Calculated properties

AlYO2S [P4mm, no. 99]
functional: DFT (PBEsol)
volume per atom: 14.4 Å³/atom

AuBaO2 [C2/m, no. 12]
functional: HSE06 hybrid DFT
volume per atom: 18.0 Å³/atom

Sn2VTa [I4mm, no. 107]
functional: PBEsol+DMFT
largest persistent d-electron local moment in the paramagnet: 0.418 μB
maximum equal-time d-shell moment: 1.886 μB
QP mass enhancement: 1.248

zinc metatitanate (ZnTiO3) [P-1, no. 2], +2% (001) biaxial strain, out-of-plane dimension fixed
functional: r2SCAN meta-GGA
static dielectric constant ε0: 30.5
measured: unstrained ZnTiO3 (R-3): static permittivity = 19 (microwave dielectric resonator)

Li2TeI4Br2 [C2, no. 5]
functional: r²SCAN+D3(BJ)
volume per atom: 33.1 Å³/atom

BiHgOSe [C2, no. 5]
functional: DFT (PBEsol)
volume per atom: 21.8 Å³/atom

D022 tantalum trialuminide
functional: HSE06 hybrid DFT
remark: doubtful: it includes the strain energy of another functional's geometry
heat of formation: -0.40 eV per atom
measured: formation enthalpy = -95.3 kJ/mol (298 K, Knudsen effusion mass spectrometry)

VCdMgO4 [Cm, no. 8]
functional: optB86b-vdW+U
calculated band-gap energy: 1.91 eV